{"formula": "w-AlN", "case": "Be–vacancy defect pair (BeAl–VN), charge +1, spin 1/2, about Cs symmetry, nucleus: Al with 3 N at 1.82 to 1.83 Å, 3.45 Å from the atom with the most spin", "xc": "r2SCAN on HSE06 geometries", "²⁷Al quadrupolar coupling constant [MHz]": 26.1, "atomic spin population (Voronoi partitioning) [electrons]": 0.141}